Calculated properties

| Crystal | Symmetry | Case | Theory | Remark | Result |
|---|---|---|---|---|---|
| AcKCl4 | #74 | - | MACE-MPA-0 (machine-learned potential) | - | transverse speed of sound in a polycrystal 1.746 km/s; elastic Debye temperature 182.1 K |
| Hf5ScN4 | #12 | - | PBEsol | - | density of states within about 0.2 eV of the Fermi level 0.463 states/eV per atom |
| 9R-BaSiO3 | - | -1.5% biaxial strain in the (0001) plane | HSE06 | - | strain normal to the (0001) plane 0.319 % |
| In7P2As3Sb2 | Cm | - | PET-OMat-S (machine-learned potential) | without LO-TO splitting | top optical phonon 294 cm⁻¹ |
| CuPtIr3 | #160 | at 2.5 GPa | v2-sregTM | - | density of states within about 0.2 eV of the Fermi level 1.098 states/eV per atom |
| C5H4Br2OS2 | C2/c | at 3 GPa | GLLB-SC | - | calculated band gap 3.30 eV |
| C6H3I3 | #19 | at 6 GPa | rVV10 | - | lowest optical phonon at the zone centre (negative if imaginary) 36.87 cm⁻¹ |
| Cs2CuMnI5Cl | Fmm2 | spins 120° spiral | HSE06 | - | net moment 0.00 μB per atom |
| Al3La4 | #148 | - | HSE06 | - | calculated band gap 0.00 eV |
| PdCaCl6 | #166 | - | HLE17 | - | hole mass (harmonic mean over directions) 3.421 m_e |
| MgSiS3 | #15 | - | B3PW91 | - | calculated smallest direct gap 3.524 eV |
| LiRb2NF6 | #225 | - | PET-MAD-S 1.6+D3(BJ) (machine-learned potential) | - | energy of formation -1.76 eV per atom |